First-principles data

| Compound | Space group | Case | Theory | Remark | Result |
|---|---|---|---|---|---|
| Co₈IrTa₂Ti | Cm, No. 8 | +2% (001) biaxial strain, out-of-plane dimension fixed | DFT (PBE) | - | density of states within about 0.4 eV of the Fermi energy 1.211 states/eV per atom; strain energy E_s 16.93 meV per atom; ⟨σ_∥⟩ (tension positive) 10.74 GPa |
| Ti8C5 | R-3m | -3.6% biaxial strain in the (0001) plane | DFT-LDA | - | density of states within about 0.4 eV of the Fermi energy 0.494 states/eV per atom; strain energy E_s 47.34 meV per atom; ⟨σ_∥⟩ (tension positive) -18.75 GPa |
| Cu6FeGeS8 | F-43m | - | r2SCAN meta-GGA | - | density of states within about 0.4 eV of the Fermi energy 0.426 states/eV per atom; spin polarization near the Fermi level 28.78 %; largest atomic spin magnetic moment 3.176 Bohr magnetons |
| NbV₂TiSi₈ | Pmm2, No. 25 | - | revTPSS | - | density of states within about 0.4 eV of the Fermi energy 0.507 states/eV per atom |
| Re₃WSe₂Te₆ | P3m1, No. 156 | - | WC | - | density of states within about 0.4 eV of the Fermi energy 0.657 states/eV per atom; spin polarization near the Fermi level 7.27 % |
| AgHf₂ | Fmmm, No. 69 | - | MS2 | - | density of states within about 0.4 eV of the Fermi energy 0.482 states/eV per atom |
| Nb2WMoS8 | Cm | -1.2% biaxial strain in the (100) plane | PBE+D3(BJ) | doubtful | density of states within about 0.4 eV of the Fermi energy 0.435 states/eV per atom |
| Zn₆ZrSrGe₃ | P6̄, No. 174 | - | DFT (PBEsol) | - | density of states within about 0.4 eV of the Fermi energy 0.258 states/eV per atom |
| TiWCN | Cm | on the lattice of TiNbCN | DFT (PBE) | - | density of states within about 0.4 eV of the Fermi energy 0.416 states/eV per atom |
| NiCoSb₆ | C2/m, No. 12 | -1% (001) biaxial strain | DFT (PBEsol) | - | density of states within about 0.4 eV of the Fermi energy 0.395 states/eV per atom; strain energy E_s 2.266 meV per atom; ⟨σ_∥⟩ (tension positive) -1.661 GPa |
| TaTiN2 | P-6 | - | DFT (PBEsol) | - | density of states within about 0.4 eV of the Fermi energy 0.351 states/eV per atom |
| ZnAu₂SiH₈ | P3m1, No. 156 | - | optB88-vdW | doubtful | density of states within about 0.4 eV of the Fermi energy 0.135 states/eV per atom |